Computed values

## (110)-oriented tetragonal Zr2NbCN2 surface in I4/mmm, 9.0 Å slab
HSE06 results
DOS near EF (about ±0.2 eV): 0.280 states/eV per atom

## LaTaGe in P4/nmm
GGA-PBEsol results
DOS near EF (about ±0.2 eV): 0.699 states/eV per atom

## (101)-oriented tetragonal PdNi2Al3 surface in P4/mmm, 5.5 Å slab
GGA-PBEsol results
DOS near EF (about ±0.2 eV): 0.551 states/eV per atom

## (010)-oriented orthorhombic MnFe3Co2 surface in Cmmm, 11.9 Å slab
HSE06 results
DOS near EF (about ±0.2 eV): 0.262 states/eV per atom
spin polarisation of the electronic states near the Fermi level: -26.60 %
highest spin moment of any atom: 3.511 Bohr magnetons

## W6Ag in C2/m
optB88-vdW results
DOS near EF (about ±0.2 eV): 0.551 states/eV per atom

## (0001)-oriented rhombohedral La2Pd6P surface in R-3m, 5.7 Å slab
r2SCAN+SOC results
DOS near EF (about ±0.2 eV): 0.473 states/eV per atom

## Pd4AuIn in C2/m, (100) surface, 16.8 Å film
LDA results
remark: doubtful
DOS near EF (about ±0.2 eV): 0.577 states/eV per atom

## (10-10)-oriented hexagonal La3Ir2PtSn3 surface in P-62m, 13.0 Å slab
HSE12s results
DOS near EF (about ±0.2 eV): 0.437 states/eV per atom

## Au2Zn2Al, (010) thin film, thickness: approx. 14 Å, indexing: ordered cell, substitution: Pd for outermost Au
GGA-PBEsol results
remark: doubtful: the cells may differ in a second way, such as a distortion that only some of them made, so their differences needn't come from the stated change
DOS near EF (about ±0.2 eV): 0.315 states/eV per atom

## (11-20)-oriented rhombohedral CaRuGa2 surface in R-3m, 10.5 Å slab
WC results
DOS near EF (about ±0.2 eV): 0.534 states/eV per atom

## (110)-oriented tetragonal Mg5Ga4Al4 surface in I4/m, 7.7 Å slab
BEEF-vdW results
remark: doubtful
DOS near EF (about ±0.2 eV): 0.373 states/eV per atom

## (11-20)-oriented trigonal Zr2Ni3CuGa2 surface in P3m1, 6.1 Å slab
HSE06 results
DOS near EF (about ±0.2 eV): 0.613 states/eV per atom

## HfPd5Cu2 in I4/mmm, (100) surface, 8.0 Å film
r²SCAN results
DOS near EF (about ±0.2 eV): 0.220 states/eV per atom

## (001)-oriented monoclinic Y3Pt2Ni surface in P21/m, 10.5 Å slab
GGA-PBEsol results
DOS near EF (about ±0.2 eV): 0.723 states/eV per atom

## (110)-oriented cubic MnIrCoAl surface in F-43m, 4.1 Å slab
GGA-PBEsol results
DOS near EF (about ±0.2 eV): 1.230 states/eV per atom
highest spin moment of any atom: 2.874 Bohr magnetons

## orthorhombic Nb4Ni in Fmmm
GGA-PBEsol results
DOS near EF (about ±0.2 eV): 0.987 states/eV per atom